Computed values

We ran transition-state theory on HSE06-D3(BJ)//r2SCAN+rVV10 on the etch step (*Si)(*SiH)2SiH + MeOH(g) → (*Si)(*SiH)2Si(OCH3) + H2(g) (MeOH replacing H) on Si(110) with a single hydrogen atom chemisorbed on each first-layer silicon atom (computational cell spanning 1.25 nm² in the surface plane) (remark: r2SCAN+rVV10 missed its lab check on barriers) and found that its log base 10 of the number of barrier crossings per second per open site from the gas at 25 °C and 1 Torr is -20.5, its log base 10 of the number of barrier crossings per second per open site from the gas at 250 °C and 1 Torr is -10.9, its log base 10 of the number of barrier crossings per second per open site from the gas at 600 °C and 1 Torr is -5.6, its log10 of the rate constant in s⁻¹ for reaction from the adsorbed state at 25 °C is -13.5 and its log10 of the rate constant in s⁻¹ for reaction from the adsorbed state at 250 °C is -2.8. When the reaction NH3(g) → NH2* + H* (dissociative adsorption; NH2 goes to the Si atom and H to the Ge atom) at the two atoms of one dimer (bare Si and bare Ge) on clean Si(001)-(2×1) (cell cross-section 2.36 nm² parallel to the surface) is calculated with transition-state theory on HSE06-D3(BJ)//r2SCAN+rVV10 (remark: r2SCAN+rVV10 missed its lab check on barriers), the decadic logarithm of the rate per available site in 1/s, from the gas phase over the barrier, at 1 Torr and 600 °C is 4.3, the decadic logarithm of the rate per available site in 1/s, from the gas phase over the barrier, at 1 Torr and 800 °C is 3.9, the decadic logarithm of the rate per available site in 1/s, from the gas phase over the barrier, at 1 Torr and 1000 °C is 3.8, the log10 of the rate constant in s⁻¹ from the adsorbed state at 400 °C is 4.0, the log10 of the rate constant in s⁻¹ from the adsorbed state at 600 °C is 6.0 and the log10 of the rate constant in s⁻¹ from the adsorbed state at 800 °C is 7.3.